Simulation summary

Calculations on C13H9Cl2N5O2S [P-1, no. 2] with r2SCAN+rVV10 shifted to the HSE06 gap yield an energy at which direct absorption first reaches 1 per micrometre of 4.58 eV, a calculated absorption onset relative to the band gap of 0.06 eV, an energy at which direct absorption first reaches 10 per micrometre of 4.76 eV, an optical absorption coefficient for vertical transitions at a wavelength of 589 nm of 0.00 per μm and an ideal solar cell efficiency for a 0.5 μm thick absorber with direct absorption only of 0.0 %. With r2SCAN+rVV10, we obtain for NaLiHfTe3 [P21/m] an average Bader volume per Na atom of 10.8 Å^3, an average Bader volume per Li atom of 3.7 Å^3, an average Bader volume per Hf atom of 15.2 Å^3 and an average Bader volume per Te atom of 46.1 Å^3. Calculations on CoTi2Se4 [C2/m] with r²SCAN yield a net spin moment of 0.0 μB/atom. Calculations on Ba2LaAg3O6 [P4/mmm] with r²SCAN yield an electronic DOS at the Fermi energy of 0.12 per eV per atom.